Calculations on a free-standing (001) film of 6 cation layers cut from polar orthorhombic (Pca21) Hf0.5Zr0.5O2 (polar axis c, Hf and Zr in alternate planes, with 4 H2O taken up on each face per 26 Å² cell, faces named by its polarization as cut) with r2SCAN+rVV10 (remark: not checked against measurements; the film left that phase as it relaxed, and what it became depends on the search) yield an excess stress per face along the cell's 5.04 Å edge (positive if tensile) of -6.36 N/m, an excess stress per face perpendicular to the cell's 5.04 Å edge (positive if tensile) of -6.89 N/m and a magnitude of the shear excess stress per face along the cell's 5.04 Å edge of 0.06 N/m.